Computed values

Task: estimate the evGW@r2SCAN result for rhombohedral ordered In<sub>0.5</sub>Al<sub>2.5</sub>N<sub>2</sub>As (No. 146) ((0001) in-plane biaxial strain of +1.6%).
Answer: theoretical band gap E<sub>g</sub> 2.2 eV